DFT results

[DFT-PBE] orthorhombic SnHfSiGeO₈ in Imm2: V/N = 10.8 A^3/atom
[DFT-PBE] monoclinic NbTaP₂ in Cm (remark: without LO-TO splitting): highest optical phonon frequency at Γ = 416 1/cm
[DFT (LDA)] trigonal CSi₂ in P3m1, neutral C antisite on the Si site (CSi) (next to 4 C), 24-atom supercell, Si-rich conditions (remark: doubtful: it includes the strain energy of another functional's geometry): E_f = 4.27 eV
[revPBE] cubic In₃AlN₄ in Pm-3m (remark: doubtful: it includes the strain energy of another functional's geometry): ΔE_mix vs. Fm-3m AlN and Fm-3m InN = 208.9 meV atom⁻¹
[DFT-PBEsol] ThFe2CSi in Cmcm, (100) surface, 5.8 Å film: work function = 4.09 eV
[DFT-PBEsol] TaP in P-6m2, (11-20) surface, 6.6 Å film (remark: doubtful): density of states N(E) averaged over approximately E_F ± 0.2 eV = 0.533 states/eV per atom
[DFT-PBEsol] trigonal NaK₃TeSO₈ in P3m1 (remark: doubtful: the cell and its end members may not have kept one structure): ΔE_mix vs. P-3m1 K₃NaS₂O₈ and P-3m1 K₃NaTe₂O₈ = 18.97 meV atom⁻¹
[PBE+D3(BJ)] SnGeS4 in P3m1, neutral Ge interstitial, 24-atom cell, from the pure elements: E_f = 0.09 eV
[DFT-PBEsol] Si3CGe2 in I-4m2, neutral C-on-Si antisite (next to 4 Ge), 30-atom cell: density of states N(E) averaged over approximately E_F ± 0.4 eV = 0.137 states/eV per atom
[PBE+D3(BJ)] trigonal Mo₄Se₅Te₃ in P3m1: calculated largest energy gap near the Fermi level = 0.406 eV, calculated HOMO-LUMO energy gap ΔE_HL = 0.406 eV
[DFT-PBE] rhombohedral CSi₃ in R3m: length of lattice vector a = 3.401 Å, c-axis length = 17.73 Å
[PET-OMAD-S+D3(BJ) (machine-learned potential)] monoclinic HfBr₄ (hafnium(IV) bromide) in P2/c: formation energy from the elements = -1.65 eV/atom [measured: HfBr4 (cubic, Pa-3): formation enthalpy -766.1 kJ/mol (298 K)]
[DFT-PBEsol] trigonal Ga₃PAsSb in P3m1: density of states N(E) averaged over approximately E_F ± 0.2 eV = 0.032 states/eV per atom, shear modulus (VRH average) = 38.73 GPa, Hill-averaged Young's modulus = 97.04 GPa, elastic stiffness coefficient c11 = 121.0 GPa, elastic stiffness coefficient c12 = 40.20 GPa, elastic stiffness coefficient c13 = 32.17 GPa
[DFT-PBE] MgCdZn2S4 in P3m1, (11-20) surface, 7.8 Å film (remark: doubtful: it includes the strain energy of another functional's geometry): E_surf = 0.40 J m⁻²
[DFT-r2SCAN] zincblende SiGe (110) surface, H-passivated thin film, t = 5.9 Å: surface energy referenced to the bulk and molecular H₂ = 0.241 J m⁻²
[DFT-PBE] monoclinic AlGaInN₃ (100) surface in P2₁, thickness t = 9.8 Å (remark: doubtful: it includes the strain energy of another functional's geometry): E_surf = 1.86 J m⁻²